Ta₂LaN₄ (Cmcm, orthorhombic), neutral vacant Ta site (VTa), simulation box of 42 atoms; HSE06; DOS within ~0.4 eV of EF: 0.035 states/eV per atom
Zn₂CuPt₂Ti₂Mg (P-4m2, tetragonal), neutral vacant Pt site (VPt) (8-fold site), simulation box of 32 atoms; WC; DOS within ~0.4 eV of EF: 0.594 states/eV per atom
ZrHfS₃Te (P-3m1, trigonal), Br substitutional on S (BrS) (site 3 of 3), 1 of 18 replaced; r²SCAN; DOS within ~0.4 eV of EF: 0.273 states/eV per atom
GaCo₂Hf (P4/mmm, tetragonal), Au substitutional on Co (AuCo), 1 of 16 replaced; rVV10 (remark: doubtful: the average over energy may be far from the value at the Fermi level itself, and can even change the other way); DOS within ~0.4 eV of EF: 0.759 states/eV per atom
LiRu₂Nb (Fm-3m, cubic); GGA-PBEsol; DOS within ~0.4 eV of EF: 0.773 states/eV per atom
V3Co (Pm-3n), Ru substituting for V, 1 in 24; SG4; DOS within ~0.4 eV of EF: 1.133 states/eV per atom
AgBaSi (P2₁3, cubic), Ca substitutional on Ba (CaBa), 1 of 8 replaced; r²SCAN; DOS within ~0.4 eV of EF: 0.483 states/eV per atom
BiAg₃Au₄ (Pmma, orthorhombic); HSE06 (remark: doubtful); DOS within ~0.4 eV of EF: 0.235 states/eV per atom
Al₃PtCa₂ (R-3m, rhombohedral), Mg substitutional on Ca (MgCa), 25% Mg substitution; LDA; DOS within ~0.4 eV of EF: 0.438 states/eV per atom
MoAl2 (Cmcm), neutral Al-on-Mo antisite, 36-atom cell; SCAN+rVV10; DOS within ~0.4 eV of EF: 0.209 states/eV per atom
OsMnVTa (I4/mmm, tetragonal); r²SCAN; DOS within ~0.4 eV of EF: 0.860 states/eV per atom; ΔH_mix relative to Ta₂MnOs (P4/mmm) and V₂MnOs (P4/mmm): 38.82 meV atom⁻¹
Cu₄Ti₂ZrHfSi₈ (I4mm, tetragonal); vdW-DF3-opt2; DOS within ~0.4 eV of EF: 0.408 states/eV per atom